Computed values

Crystal, Case, Functional, Remark, Core-level Ti 2p3/2 binding-energy shift (relative to the substrate's own line) [eV], Initial-state part of the Ti 2p3/2 shift (relative to the substrate's own line) [eV], Final-state (screening) part of the Ti 2p3/2 shift (relative to the substrate's own line) [eV]
bare TiN (100) substrate, "surface Ti atom (bonded to 5 N and H, and to Si of the adsorbate; 0.1 Å below the adsorbate-free surface's top heavy atom) beside the adsorbed product of the step SiH3(NiPr2) → SiH3* + NiPr2*, adsorbate coverage of 0.86 per nm²", r2SCAN ΔSCF on r2SCAN+rVV10 geometries, "its lab check passed, but had no case like this; the product may have lower forms", 0.13, 0.22, -0.09